Q: What does DFT (r2SCAN) give for a PdMn2Sc3Ge3(010) slab (space group Amm2, No. 38) (11.3 Å film) (remark: not the ground state)?
A: The total magnetic moment per atom is 0.91 μ_B/atom.

Task: estimate the DFT (PBEsol) result for a CoIr2Mo(100) slab (space group I4/mmm, No. 139) (5.7 Å film).
Answer: total magnetic moment per atom 0.34 μ_B/atom